First-principles data

Task: estimate the HSE result for NaYO2 (C2/c).
Answer: calculated bandgap energy 6.0 eV

Q: What does r2SCAN+rVV10 give for Ba4Sb2O (I4mm)?
A: The enthalpy of formation is -1.8 eV/atom.